Simulation summary

vacant O site in low-density amorphous InGaZnO4 (mass density 5.53 g/cm³), structure 5, 168 atoms per cell by r2SCAN (remark: a learned potential made the glass; not checked against measurements; corrected for the glass's own relaxation) -> long-range migration barrier from the deepest site (charge +2) 1.35 eV
gas-phase fragmentation of HfCl3(NC4H8) into separated NC4H8⁺ (isomerized) and HfCl3⁻ ions by inelastic electron scattering, ligand: pyrrolidino by PBE0-D3(BJ)//ωB97X-D3(BJ) (remark: not checked against measurements) -> thermochemical threshold energy at 0 K 8.17 eV